Calculated properties

Calculations on a Ga atom (bonded to 5 O at 1.86 to 2.05 Å) in amorphous mixed oxide of indium, gallium and zinc in the atomic proportions 3:1:1 (non-defective cell, melt-quench realization 5) with r2SCAN meta-GGA (remark: such values missed their lab check; a learned potential made the glass) yield a quadrupole coupling C_Q of ⁷¹Ga of -6.7 MHz and a field-gradient asymmetry η of 0.77.

With rev-vdW-DF2//r2SCAN+rVV10, we obtain for GaN (10-10) slab with every top Ga bonded to one OH and every top N to one H, after swapping 2.0 OH/nm² for Cl (cell area 0.99 nm²) a shift of the vacuum level from the unmodified surface (against the potential deep in the slab) of 0.49 eV.

With rev-vdW-DF2, we obtain for surface decomposition of SiCl2N(CH3)2* to SiClN(CH3)2* + Cl* on the Si termination of Mo5Si3(110) (remark: this method missed its lab check) an activation barrier from the adsorbed reactant of 0.47 eV.

Calculations on gaseous SiMe2(SiMe3) (name: dimethyl(trimethylsilyl)silicon) with binary-encounter-Bethe (BEB) theory on Hartree-Fock orbitals with an ωB97M-V threshold (remark: this method missed its lab check) yield a peak total electron-impact ionization cross section of 21.7 Å².

With DD-PBE0 on HSE06 geometries, we obtain for the F_{O}-Zr_{Y} complex in C-type Y2O3 (charge -1, spin 1/2, on the Y site with 6 O at a mean 2.28 Å, about C1 symmetry, nucleus: Zr with 5 O at 2.07 to 2.44 Å, part of the defect, 3.94 Å from the atom with the most spin) (remark: not checked against measurements) a quadrupole coupling eQVzz/h of ⁹¹Zr of -75.8 MHz.

Calculations on a freestanding 0.51 nm (100) film of AlSc [Pm-3m, No. 221] (3-atomic-layer slab with two Al-terminated surfaces) with r2SCAN meta-GGA yield a relaxed interlayer spacing (layers 1 and 2 from the top) of 1.571 Å and a relaxed interlayer spacing (layers 2 and 3 from the top) of 1.571 Å.

Calculations on the reaction Si-Si + HBr → Si-Br + H-Si of one molecule with one Si-Si bond in a-Si:H with 10 at.% H (H12Si108 model) (at one 2.43 Å bond picked for a low transition state, with the attacked Si bonded to 4 Si, and the leaving Si to 4 Si at angles of 94°, 104° and 126° to the bond, before the molecule comes) with r2SCAN+rVV10 (remark: a learned potential made the glass) yield a Bader charge of the attacked Si of 0.02 e and a Bader charge of the leaving Si of -0.02 e.

With HSE06 hybrid DFT, we obtain for the Zn_{Sn}-H_{i} complex in rutile SnO2 [P42/mnm, No. 136] (charge 0, spin 1/2, about C1 symmetry, nucleus: Sn with 6 O at 2.05 to 2.08 Å, 4.85 Å from the atom with the most spin) a net spin on the atom (in its Voronoi cell) of 0.000 electrons and a net d spin on the atom (in its PAW sphere) of 0.001 electrons.

With ωB97M-V/SMD//B3LYP-D4 with 12 explicit outer waters and a learned potential's vibrations, we obtain for the aqueous conversion of [TiO(C4H6O5)(H2O)4]²⁺ (octahedral, singlet, ligand bound by 1 carboxyl O, protonated at alcohol O and carboxyl O ×2) to [Ti(C4H5O5)(OH)(H2O)4]²⁺ (octahedral, singlet, ligand bound by 1 alcohol O, protonated at carboxyl O ×2) (balanced by liquid water; ligand, in any protonation state: L-malate) (remark: not checked against measurements; unsure by about 10 kJ/mol) a standard Gibbs energy change at 25 °C of 6.0 kJ/mol.

Calculations on one H2O molecule in La2Hf2O7 glass with r2SCAN+rVV10 (remark: not checked against measurements; a learned potential made the glass; for the intact gas, which may also react with the glass; in some cells a lower site may be missing, or the energy may include a settling of the glass) yield a solution energy at the lowest site (from the free gas, negative if bound, median over 2 cells) of -0.80 eV and a solution energy at the lowest site with zero-point energy (from the free gas, negative if bound, median over 2 cells) of -0.69 eV.

With binary-encounter-Bethe (BEB) theory on G0W0 levels//ωB97X-D3(BJ), we obtain for gaseous AlHEt2 (name: diethylhydridoaluminium) (remark: this method missed its lab check) a peak total electron-impact ionization cross section of 16.2 Å².

Calculations on CHCCHCHO* + O* → CHCCHCO* + OH* on Rh(100) with r2SCAN+rVV10//rev-vdW-DF2 (remark: the same calculation in rev-vdW-DF2 missed its lab check) yield an activation barrier from the separately adsorbed reactants of 1.56 eV.

Calculations on the Fe_{Si} defect in zinc-blende SiC (spin-polarized, total moment 4 μB at charge state 0 and 5 μB at charge state -1) with HSE06 + one-dimensional multiphonon theory (remark: from an extrapolated curve; other routes probably dominate; such values missed their lab check badly, and real capture can be far faster) yield a direct multiphonon capture cross-section at 300 K (hole capture at charge -1) of 2.3e-16 cm², a direct multiphonon capture cross-section at 150 K (hole capture at charge -1) of 3.6e-16 cm², a direct multiphonon capture cross-section at 450 K (hole capture at charge -1) of 2.4e-16 cm², a direct multiphonon capture coefficient at 300 K (hole capture at charge -1) of 2.1e-09 cm³/s and an activation energy of the capture cross-section near 300 K (hole capture at charge -1) of -0.01 eV.

With r2SCAN+rVV10, we obtain for Zn-Si co-doped h-BN-like GaN (8.33% Zn, 8.33% Si of cation sites), constrained to be planar (Ga40Zn4Si4N48 SQS supercell, one configuration, coherent with wurtzite (0001) at 0% biaxial strain) (remark: not checked against measurements) a lattice constant a of 3.162 Å and a lattice constant c of 5.000 Å.

With binary-encounter-Bethe (BEB) theory on G0W0 levels//ωB97X-D3(BJ), we obtain for gaseous Cu(allyl)2 (name: bis(allyl)copper) (remark: not checked against measurements) a peak total electron-impact ionization cross section of 20.2 Å² and an electron energy at the peak of the ionization cross section of 79 eV.

With rev-vdW-DF2, we obtain for the reaction SiH2I2* → SiH2I* + I* on Ru/Si-terminated CsCl-type RuSi(110) precovered with 14.4 Si per nm² (0.97 nm² cell) (remark: this method missed its lab check on clean surfaces' barriers; the surface itself rearranges) a reverse activation barrier from the separately adsorbed products of 1.31 eV.

With optB88-vdW//rev-vdW-DF2, we obtain for Ir(CH2CHCH2)3* → Ir(CH2CHCH2)2* + CH2CHCH2* on CH3C-precovered Ir(111) (3.7 CH3C/nm²) (A = 1.61 nm²) (remark: this method puts whole depositions too far uphill) a reaction energy (each species adsorbed separately) of -2.59 eV.

With r2SCAN+rVV10, we obtain for La-substituted tetragonal HfO2 (P42/nmc) at 12.5% of cation sites with compensating vacancies at 3.12% of O sites, in a planar dopant arrangement filling adjacent cation planes in turn normal to the a axis of the polar phase (Hf28La4O62 periodic cell, no epitaxial constraint, relaxed lattice) (remark: the tetragonal cell is distorted, and is tetragonal only on average) an effective coordination number of La of 7.3, a mean bond length of La of 2.436 Å, an effective coordination number of Hf of 6.6, a mean bond length of Hf of 2.134 Å, an effective coordination number of O of 3.3 and a mean bond length of O of 2.149 Å.

With r2SCAN with half a core hole, we obtain for an O atom (neighbours Ga at 1.85 Å (which has 4 O), In at 2.06 Å (5 O), In at 2.14 Å (6 O)) in amorphous InGaZnO4 quenched at 270 K/ps (no defects, quench #5, broadening = 1 eV, energy calibrated to expt. ZnO peak) (remark: such values missed their lab check; a learned potential made the glass) an onset of the O K-edge absorption (where the cross-section reaches 0.25 Mb) of 531.80 eV, a centroid of the O K-edge absorption (over 528 to 548 eV) of 538.86 eV, a peak energy of the O K-edge absorption (1st of 3 peaks) of 534.4 eV, a peak energy of the O K-edge absorption (2nd of 3 peaks) of 540.3 eV and a peak energy of the O K-edge absorption (3rd of 3 peaks) of 544.9 eV.

With r2SCAN meta-GGA, we obtain for the Pd_{Ga} defect in zinc-blende GaP [F-43m, No. 216] (lowest-energy configuration for each charge state) (remark: not checked against measurements) a lowest principal value of the elastic dipole (positive if it expands the crystal) (charge -2, Fermi level at the valence band top) of -5.1 eV, a middle principal value of the elastic dipole (positive if it expands the crystal) (charge -2, Fermi level at the valence band top) of 2.1 eV and a highest principal value of the elastic dipole (positive if it expands the crystal) (charge -2, Fermi level at the valence band top) of 2.1 eV.

Calculations on the reaction SiHCH3* → CH3* + SiH* on Sc/Si-terminated ScSi(010) (axes c < a < b) with RPBE//rev-vdW-DF2 yield an activation barrier from the adsorbed reactant of 0.56 eV.

With DFT (PBEsol), we obtain for a single adatom of W on Cu(111) with one quarter of its top-layer sites taken by Ru (remark: the adatom is metastable, as it's lower once it enters or rearranges the surface; the added element's arrangement is assumed) a distance to the nearest Ru atom (at its lowest site) of 2.14 Å, a height above the clean surface's outermost atom (at its lowest site) of 1.75 Å, a Bader charge (at its lowest site) of 0.44 e and a magnitude of its Hirshfeld spin moment (at its lowest site) of 0.89 μB.

Calculations on a Zn atom (bonded to 4 O; 3.60 Å from the defect) at an O vacancy with one H 3.9 Å away (charge -1; as H on metal; the missing O was bonded to 1 Ga and 3 Zn; the metals nearest to the vacant site are Zn at 1.5 Å, Zn at 1.6 Å, Zn at 1.8 Å, Zn at 2.0 Å and Zn at 3.3 Å) in gallium zinc oxide (amorphous, 1 Ga per 2 Zn) with LAK on r2SCAN geometries (remark: such values missed their lab check; a learned potential made the glass; metals trap two of the electrons, and in HSE06 such forms are almost never as stable as charge +1) yield a quadrupole coupling C_Q of ⁶⁷Zn of -22.4 MHz.

With DD-r2SCAN, we obtain for the Sr_{Hf}-Y_{Hf} complex in ferroelectric orthorhombic HfO2 (lowest-energy configuration for each charge state) (remark: the pair may not be bound; its two charges lie on unlike sites or axes; not checked against measurements) a transition level above valence band (-1/-3) of 1.77 eV, a pressure coefficient of the transition level's height above the valence band (-1/-3) of 11 meV/GPa and a pressure coefficient of the transition level's depth below the conduction band (-1/-3) of 0 meV/GPa.